According to r2SCAN+rVV10, NaBaScBr6 (P-31c) has a magnitude of the Ba quadrupole coupling constant of 0.887 MHz, a max. NQR freq. (Ba) of 0.443 MHz, an electric field gradient V_zz at Sc of -0.23 ×10²¹ V/m², a Sc-site field-gradient asymmetry parameter of 0.00, a magnitude of the Sc quadrupole coupling constant of 1.22 MHz and a max. NQR freq. (Sc) of 0.261 MHz.

According to r²SCAN, OSc2YZr (P4/mmm, no. 123) has a magnitude of the O quadrupole coupling constant of 0.431 MHz and a max. NQR freq. (O) of 0.128 MHz.

According to r²SCAN, CrGeON (Pmc21) has a magnitude of the Ge quadrupole coupling constant of 30.5 MHz, a max. NQR freq. (Ge) of 4.92 MHz, an electric field gradient V_zz at O of 11.5 ×10²¹ V/m², an O-site field-gradient asymmetry parameter of 0.70, a magnitude of the O quadrupole coupling constant of 7.15 MHz and a max. NQR freq. (O) of 1.99 MHz.

At the r2SCAN+rVV10 level, CuLa3N (P4/mbm, no. 127) shows a magnitude of the N quadrupole coupling constant of 0.186 MHz and a max. NQR freq. (N) of 0.140 MHz.

According to r²SCAN, As2BaCoRh (I-4m2, no. 119) has a magnitude of the Co quadrupole coupling constant of 6.83 MHz, a max. NQR freq. (Co) of 1.46 MHz, an electric field gradient V_zz at Rh of 1.33 ×10²¹ V/m², a Rh-site field-gradient asymmetry parameter of 0.02, an electric field gradient V_zz at As of 0.42 ×10²¹ V/m² and an As-site field-gradient asymmetry parameter of 0.11.

According to r²SCAN, MgAu4In (Cmmm) has a magnitude of the In quadrupole coupling constant of 13.6 MHz and a max. NQR freq. (In) of 2.13 MHz.

According to r²SCAN, Al2ScZn2 (I4/mmm, no. 139) has a magnitude of the Zn quadrupole coupling constant of 7.01 MHz, a max. NQR freq. (Zn) of 2.10 MHz, an electric field gradient V_zz at Al of -0.69 ×10²¹ V/m², an Al-site field-gradient asymmetry parameter of 0.00, a magnitude of the Al quadrupole coupling constant of 2.45 MHz and a max. NQR freq. (Al) of 0.736 MHz.

According to r²SCAN, CoLa2Mg (C2/m, no. 12) has a magnitude of the Co quadrupole coupling constant of 85.9 MHz and a max. NQR freq. (Co) of 18.0 MHz.

At the r2SCAN+rVV10 level, C20H15BrO3S (P21) shows a magnitude of the Br quadrupole coupling constant of 572 MHz and a max. NQR freq. (Br) of 287 MHz.

At the r²SCAN level, Ge2PdSc3Zn3 (P-62m, no. 189) shows a magnitude of the Pd quadrupole coupling constant of 15.0 MHz, a max. NQR freq. (Pd) of 4.49 MHz, an electric field gradient V_zz at Zn of -3.73 ×10²¹ V/m², a Zn-site field-gradient asymmetry parameter of 0.64, a magnitude of the Zn quadrupole coupling constant of 11.0 MHz and a max. NQR freq. (Zn) of 3.09 MHz.

At the r²SCAN level, InOSc2Y (P4/mmm, no. 123) shows a magnitude of the O quadrupole coupling constant of 0.550 MHz and a max. NQR freq. (O) of 0.165 MHz.

According to r²SCAN, B3CsEuH12 (P21212, no. 18) has a magnitude of the Eu quadrupole coupling constant of 51.1 MHz and a max. NQR freq. (Eu) of 14.8 MHz.

At the r²SCAN level, InS5Sr2Zr (Cmc21, no. 36) shows a magnitude of the Zr quadrupole coupling constant of 25.8 MHz and a max. NQR freq. (Zr) of 7.24 MHz.

At the r²SCAN level, CaCo4In6 (I-42m) shows a magnitude of the Co quadrupole coupling constant of 31.4 MHz and a max. NQR freq. (Co) of 6.27 MHz.

According to r²SCAN, Sc3Ru2RhAl3 (P-62m) has a magnitude of the Al quadrupole coupling constant of 3.20 MHz and a max. NQR freq. (Al) of 0.957 MHz.

At the r²SCAN level, Hf3Zr3FeTe2 (P-62m) shows a magnitude of the Zr quadrupole coupling constant of 36.2 MHz, a max. NQR freq. (Zr) of 10.0 MHz, an electric field gradient V_zz at Fe of -3.06 ×10²¹ V/m², a Fe-site field-gradient asymmetry parameter of 0.39, an electric field gradient V_zz at Te of -8.91 ×10²¹ V/m² and a Te-site field-gradient asymmetry parameter of 0.08.

At the r²SCAN level, AlIn3Sr2Zn4 (P-4m2, no. 115) shows a magnitude of the Al quadrupole coupling constant of 5.64 MHz and a max. NQR freq. (Al) of 1.69 MHz.

At the r2SCAN+U level, CrZrNbO6 (P42nm) shows a magnitude of the Zr quadrupole coupling constant of 29.6 MHz, a max. NQR freq. (Zr) of 8.73 MHz, an electric field gradient V_zz at Nb of -5.45 ×10²¹ V/m², a Nb-site field-gradient asymmetry parameter of 0.67, a magnitude of the Nb quadrupole coupling constant of 42.2 MHz and a max. NQR freq. (Nb) of 6.77 MHz.

According to r2SCAN+rVV10, Ba2CaGaTe5 (Cmc21) has a magnitude of the Ga quadrupole coupling constant of 8.96 MHz and a max. NQR freq. (Ga) of 4.61 MHz.

According to r2SCAN+rVV10, C22H38N2O6S2 (P-1) has a magnitude of the S quadrupole coupling constant of 1.28 MHz and a max. NQR freq. (S) of 0.689 MHz.

At the r²SCAN level, Rb2Mg2HF5 (P4/mmm) shows a magnitude of the H quadrupole coupling constant of 0.032 MHz and a max. NQR freq. (H) of 0.024 MHz.

According to r2SCAN+rVV10, BaHfS2Se (P4/mmm, no. 123) has a magnitude of the S quadrupole coupling constant of 2.27 MHz and a max. NQR freq. (S) of 1.16 MHz.

According to r²SCAN, La12Ru6Sn (Im-3, no. 204) has a magnitude of the Ru quadrupole coupling constant of 67.4 MHz, a max. NQR freq. (Ru) of 18.4 MHz and an electric field gradient V_zz at Sn of 0.00 ×10²¹ V/m².

At the r²SCAN level, GeNTi6 (R-3m, no. 166) shows a magnitude of the Ge quadrupole coupling constant of 30.9 MHz, a max. NQR freq. (Ge) of 5.15 MHz, an electric field gradient V_zz at N of 0.56 ×10²¹ V/m², a N-site field-gradient asymmetry parameter of 0.00, a magnitude of the N quadrupole coupling constant of 0.278 MHz and a max. NQR freq. (N) of 0.209 MHz.

At the r²SCAN level, Mg2PdPt6 (P42/mnm, no. 136) shows a magnitude of the Pd quadrupole coupling constant of 86.1 MHz and a max. NQR freq. (Pd) of 23.2 MHz.

According to r²SCAN, F5GaIn2 (P4/mmm, no. 123) has a magnitude of the Ga quadrupole coupling constant of 32.3 MHz and a max. NQR freq. (Ga) of 16.2 MHz.

At the r²SCAN level, Na2TiSi4O11·2H2O (P4212) shows a magnitude of the Ti quadrupole coupling constant of 15.0 MHz, a max. NQR freq. (Ti) of 3.22 MHz, an electric field gradient V_zz at H of 3.62 ×10²¹ V/m², a H-site field-gradient asymmetry parameter of 0.12, a magnitude of the H quadrupole coupling constant of 0.251 MHz and a max. NQR freq. (H) of 0.195 MHz.

According to r2SCAN+rVV10, Br2CeLaO2 (P4mm, no. 99) has a magnitude of the O quadrupole coupling constant of 0.247 MHz and a max. NQR freq. (O) of 0.070 MHz.

At the r²SCAN level, As2BaCo (Fmm2, no. 42) shows a magnitude of the Co quadrupole coupling constant of 32.1 MHz and a max. NQR freq. (Co) of 6.67 MHz.

At the r²SCAN level, CdMgRb4Sn2 (C2/m, no. 12) shows a magnitude of the Mg quadrupole coupling constant of 19.7 MHz, a max. NQR freq. (Mg) of 5.88 MHz, an electric field gradient V_zz at Cd of -24.1 ×10²¹ V/m², a Cd-site field-gradient asymmetry parameter of 0.16, an electric field gradient V_zz at Sn of 5.16 ×10²¹ V/m² and a Sn-site field-gradient asymmetry parameter of 0.12.

At the r²SCAN level, Mg2Pt3In (P-3m1) shows a magnitude of the In quadrupole coupling constant of 33.7 MHz and a max. NQR freq. (In) of 5.62 MHz.

At the r²SCAN level, ordered MgZr0.5Ti0.5 (P4mm, no. 99) shows a magnitude of the Ti quadrupole coupling constant of 2.87 MHz and a max. NQR freq. (Ti) of 0.616 MHz.